Simulation summary

At the AM05 level, substitutional cobalt on the iron site (site 1 of 4) in Ni6PtFe7 in P4/mmm (14.3% Co) shows a density of states within about 0.4 eV of the Fermi energy of 0.879 states/eV per atom, a spin polarization P close to the Fermi level of -46.25 %, a M_tot per cell of 21.59 μB and a largest local spin magnetic moment μ_spin of 2.593 μB.
At the r2SCAN meta-GGA level, CaCoGa4 in Cmcm shows a density of states within about 0.4 eV of the Fermi energy of 0.486 states/eV per atom.
At the DFT (PBEsol) level, silicon at a substitutional site (14-fold site) in chromium in Pm-3n (1 in 32) shows a density of states within about 0.4 eV of the Fermi energy of 0.826 states/eV per atom.
According to DFT (PBEsol), InAuSTe in Cm has a density of states within about 0.4 eV of the Fermi energy of 0.347 states/eV per atom, a G_VRH of 7.93 GPa, a Hill-averaged Young's modulus of 22.70 GPa, a Poisson's ratio (Hill) of 0.431, a longitudinal wave velocity of the polycrystalline aggregate of 3.099 km s⁻¹ and a polycrystalline shear wave velocity of 1.075 km s⁻¹.
At the DFT (PBEsol) level, a neutral missing aluminum atom (next to 6 Al, 4 Ti and 2 Zr) in Al5Ti2Zr in C2/m (32-atom cell) (remark: doubtful: it relaxed to a cell whose proportions differ from the given one's by over 8%) shows a density of states within about 0.4 eV of the Fermi energy of 0.568 states/eV per atom.
According to rSCAN, Mo substituting for Ir in B2 IrAl in Pm-3m (25% Mo) has a density of states within about 0.4 eV of the Fermi energy of 0.603 states/eV per atom.
At the TM level, substitutional titanium on the tantalum site (site 1 of 2) in monoclinic tantalum ditelluride in C2/m (1 in 9) shows a density of states within about 0.4 eV of the Fermi energy of 0.446 states/eV per atom.
At the r2SCAN+D3(BJ) level, ordered Ba2.5Sr2.5Mg in C2/m shows a density of states within about 0.4 eV of the Fermi energy of 1.317 states/eV per atom.
At the rev-vdW-DF2 level, Bi2Ba in I41/amd shows a density of states within about 0.4 eV of the Fermi energy of 0.527 states/eV per atom.
At the r2SCAN meta-GGA level, Sn2Cu2PdNi3 in Pn-3m shows a density of states within about 0.4 eV of the Fermi energy of 0.533 states/eV per atom.
According to rev-vdW-DF2, Sb4Se3 in R-3m has a density of states within about 0.4 eV of the Fermi energy of 0.139 states/eV per atom.
At the HISS level, neutral antisite niobium on the zirconium sublattice in NbZrB2 in Amm2 (28-atom cell) shows a density of states within about 0.4 eV of the Fermi energy of 0.245 states/eV per atom.